Compound	Space group	Case	Functional	Remark	Surface energy [J/m²]
Li2Hg	P6222	(22-43) surface	DFT (r2SCAN)	-	0.64
ordered Ta0.25Nb0.75S2	P-6m2	(0001)-oriented surface	r2SCAN+rVV10	-	0.19
Pt2TiO6	P2_12_12	(111)-oriented surface	r2SCAN+U	may be polar	1.65
BaMgBi2	I4/mmm	(103)-oriented surface	r2SCAN+rVV10	-	0.58
AgAlSi2As2P2	P-4	(110)-oriented surface	DFT (r2SCAN)	-	0.93
V6IrSi	Pm-3	(110)-oriented surface	DFT (r2SCAN)	-	3.08
HfGeI6	R3	(2-1-19)-oriented surface	DFT (r2SCAN)	-	0.08
LaOS	Cmce	(311) surface	DFT (r2SCAN)	-	0.69